Simulation summary

According to DFT (r2SCAN), a Zn atom (bonded to 4 O; 3.58 Å from the defect) at interstitial H (charge -1; as a hydroxyl; nearest metals Zn at 2.5 Å, Zn at 2.5 Å, In at 2.6 Å, Ga at 2.7 Å and Ga at 2.9 Å) in amorphous InGaZnO$_{4}$ with a low mass density of 5.53 g cm⁻³ (remark: such values missed their lab check; a learned potential made the glass; metals trap two of the electrons, and in HSE06 such forms are almost never as stable as charge +1; the sign means little, as η is near 1) has a ⁶⁷Zn quadrupole coupling C_Q (eQV_zz/h) of 18.0 MHz and a η$_{Q}$ of 0.99. According to ωB97M-V//r²SCAN+rVV10, a full inhibitor layer of bis(dimethylamino)dimethylsilane (bound by SiMe2(NMe2)2 + H* → SiC4H12N* + C2H7N) on amorphous SiO$_{2}$ with 4.1 OH/nm² (supercell area 1.45 nm², surface density 2.1 molecules per nm²) (remark: r2SCAN+rVV10 missed its lab check on layers' densities and losses; one patch of a glass that a learned potential made; the slab has a lower form) has a mean ΔE$_{r}$ per molecule of -1.19 eV and a ΔE$_{r}$ of re-attaching the weakest-held molecule of -1.27 eV.